* the reaction CNH* → NH* + C* on Ru(10-11): rev-vdW-DF2 (remark: not checked against measurements) reaction energy at infinite separation of the adsorbed species -1.18 eV
* reaction Ta(NH3)Cp(CO)2* → Ta(NH3)Cp(CO)* + CO* on N-terminated ε-TaN(10-11): rev-vdW-DF2 (remark: this method puts whole depositions too far uphill; a bond is so stretched that an adsorbate may be little more than its pieces; a pose with a barely broken bond is lower) reaction energy at infinite separation of the adsorbed species -0.46 eV
* CH$_2$-bridged OSG (SiCOH) with CH$_2$ at 25% of the bridging sites (modeled as Si$_{32}$C$_{16}$O$_{48}$H$_{32}$), reaction Si-O + H2 → Si-H + H-O of one molecule with one Si-O bond, lowest of all such bonds tested: r²SCAN on r²SCAN+rVV10 geometries (remark: the same calculation in r2SCAN+rVV10 missed its lab check on reaction energies; the glass is a bond-switching model) ΔE$_{rxn}$ (vs. free molecule + empty glass, negative = favourable) 0.90 eV
* amorphous HfO2 with 6.7 OH per nm², carrying the product of O-H* + RuCp2 → O-Ru(C5H5)* + CpH, reaction Ru(C5H5)* + H2 → RuH* + CpH, 1.19 nm² supercell: r²SCAN+rVV10 (remark: not checked against measurements; a structure isn't fully relaxed; one patch of a glass that a learned potential made; the reference surface relaxed to a lower form) reaction energy between isolated reactants and isolated products 3.59 eV
* the reaction CHNH2* → NH2* + CH* on Al-terminated Al3Ti(110): RPBE//rev-vdW-DF2 (remark: not checked against measurements) reaction energy at infinite separation of the adsorbed species -1.19 eV
* the reaction WOF4* → WOF3* + F* on Si-terminated tetragonal WSi2(112): optB88-vdW//rev-vdW-DF2 (remark: this method puts whole depositions too far uphill) reaction energy at infinite separation of the adsorbed species -2.33 eV
* the reaction CH3CHCH* → CH3CCH* + H* on Al-terminated γ-TiAl(110): r²SCAN+rVV10//rev-vdW-DF2 (remark: not checked against measurements; the slab's lower magnetic state isn't used) reaction energy at infinite separation of the adsorbed species -0.70 eV
* reaction RhO(chd)* → Rh(chd)* + O* on Rh(211), chd: 1,3-cyclohexadiene: r²SCAN+rVV10//rev-vdW-DF2 (remark: this method puts whole depositions too far uphill; the slab's lower magnetic state isn't used) reaction energy at infinite separation of the adsorbed species -0.38 eV
* Mo(HI)NI$_2$* → MoNI$_2$* + HI* on the Mo/N-terminated β-Mo$_2$N(001) surface: RPBE//rev-vdW-DF2 (remark: this method puts whole depositions too far uphill) reaction energy at infinite separation of the adsorbed species -0.27 eV
* bare (100) face of TiN, reaction benzaldehyde → C7H5O* + H* (by C-H scission, on the surface's metal atoms), 1.16 nm² supercell: r²SCAN+rVV10 (remark: not checked against measurements; the product is barely a minimum) energy change of reaction from isolated reactants to adsorbed products -0.41 eV
* a-SiO$_2$ (4.1 OH/nm²), reaction O-H* + Hf(MeCp)2Me2 → O-Hf(MeCp)2Me* + CH4 (Hf(MeCp)2Me2 = dimethylbis(methylcyclopentadienyl)hafnium) at a full inhibitor layer of acetic acid (bound by AcOH + OH* → C2H3O2* + H2O; 3.4 per nm²), less one molecule per cell,, 1.45 nm² supercell: ωB97M-V//r²SCAN+rVV10 (remark: not checked against measurements; one patch of a glass that a learned potential made; the slab has a lower form) energy change of reaction from isolated reactants to adsorbed products -2.44 eV
* IrSi(011) surface reaction cyclo[CCHCH$_2$CH$_2$CHCHCHCH]* → cyclo[CCHCH$_2$CHCHCHCHCH]* + H* (silicon termination, unit cell with b < a < c): rev-vdW-DF2 (remark: not checked against measurements) reaction energy at infinite separation of the adsorbed species 0.12 eV
* uncovered Ir(111) surface, reaction NMe2* → NMe* + CH3* (ligand's decomposition on a metal; following HNMe2 → NMe2* + H), 1.02 nm² surface cell: rev-vdW-DF2//r²SCAN+rVV10 (remark: not checked against measurements) reaction energy (ΔE$_{rxn}$) -0.30 eV, reaction energy to the product, at the best site found -0.51 eV
* H-free amorphous silicon oxycarbide with 9 at.% C (Si$_{42}$C$_{10}$O$_{64}$ model), reaction Si-C + H2O → Si-OH + H-C of one molecule with one Si-C bond, lowest of all such bonds tested: rev-vdW-DF2 on r²SCAN+rVV10 geometries (remark: the same calculation in r2SCAN+rVV10 missed its lab check on reaction energies; the glass is a bond-switching model) ΔE$_{rxn}$ (vs. free molecule + empty glass, negative = favourable) -1.70 eV
* a-TiO$_2$ (4.1 OH/nm²), reaction O-[C4H12NSi]* + HfCl4 → O-HfCl3* + [C4H12NSi]Cl* at a full inhibitor layer of bis(dimethylamino)dimethylsilane (bound by SiMe2(NMe2)2 + H* → SiC4H12N* + C2H7N; 2.0 per nm²), less one molecule per cell,, 1.46 nm² supercell: rev-vdW-DF2//r²SCAN+rVV10 (remark: not checked against measurements; one patch of a glass that a learned potential made) energy change of reaction from isolated reactants to adsorbed products -0.58 eV
* SiH$_2$Cl(ads) → SiH$_2$(ads) + Cl(ads) on Si-terminated tetragonal MoSi$_2$(112): RPBE//rev-vdW-DF2 (remark: not checked against measurements) reaction energy at infinite separation of the adsorbed species -0.33 eV